Computed values

| formula | system | method | remark | result |
|---|---|---|---|---|
| OH on clean RuO2(110) | coverage 0.85 × 10¹⁴ cm⁻², molecular state | r2SCAN+rVV10 | the slab's magnetism is unchecked; the slab's magnetism is probably much exaggerated | d_min(O_ads-Ru_surf) 1.89 Å; largest O-H bond length change, adsorbed minus free molecule -0.003 Å |
| HCOOH on Ru(0001) at an initial Cp coverage of 1.3 nm⁻² | cell cross-section 1.59 nm^2 | rev-vdW-DF2 | - | d_min(O–Ru), adsorbate O to surface Ru 2.19 Å; d_max(O-C) within the adsorbate 1.31 Å; length of the C–H bond in the adsorbed state 1.10 Å; length of the O–H bond in the adsorbed state 1.04 Å |